DFT results

r2SCAN+rVV10 gives the reaction Ta(NtBu)(NMe2)3 → C10H26N4Ta* + H* (by C-H scission; Ta(NtBu)(NMe2)3 = (tert-butylimido)tris(dimethylamido)tantalum) at a full inhibitor layer of aniline (bound by aniline → C6H6N* + ½ H2; 2.7 per nm²), less one molecule per cell, on pristine W(110) (slab cell with a surface area of 1.48 nm²) a partial charge of the reacting W atom at the transition state from Bader analysis of 0.22 e, a partial charge of the reacting C atom at the transition state from Bader analysis of 0.17 e and a partial charge of the reacting H atom at the transition state from Bader analysis of -0.18 e.